* O* on the Rh monolayer of Rh/Ru/Os(0001): HSE06 (free layers: 2, k points: 12, layers: 4, vacuum ang: 18) O adsorption energy at 1/4 ML -1.84 eV, change in work function at 1/4 ML 0.72 eV